Calculated properties

DFT (PBEsol) predicts that Sr<sub>2</sub>ZrSnO<sub>6</sub> (Fm-3m) (remark: doubtful) has a hole effective mass (harmonic mean over directions) of 1.185 m₀.
rev-vdW-DF2 predicts that Mo<sub>2</sub>SeTe<sub>3</sub> (P3m1) (under biaxial strain of +1.5% in the (0001) plane) has a hole effective mass (harmonic mean over directions) of 1.371 m₀ and an avg. in-plane stress (+ = tension) of 2.325 GPa.
DFT (PBE) predicts that ScGa<sub>2</sub>AlO<sub>6</sub> (R3) (remark: doubtful) has a hole effective mass (harmonic mean over directions) of 2.343 m₀.
DFT-LDA predicts that a sheet of HfZrSeS3O2 (+2% biaxial strain in its plane) has a hole effective mass (harmonic mean over directions) of 0.387 m₀, a strain energy per atom of 6.671 meV per atom and an average in-plane stress σ<sub>2D</sub> (+ tensile, − compressive) of 2.570 N/m.